compound, symmetry, case, theory, remark, enthalpy relative to the P4/ncc structure [meV/atom]
h-tungsten trioxide, P6/mmm, at 8 GPa, PBE, doubtful: it includes the strain energy of another functional's geometry, 115.5